DFT results

Q: What does r²SCAN give for La4AgS7 (space group C2/m)?
A: The density of states within about 0.4 eV of the Fermi level is 0.057 states/eV per atom.

Task: estimate the MACE-MPA-0 (machine-learned potential) result for Au2CdGeTe4 (space group Amm2).
Answer: bulk modulus 36 GPa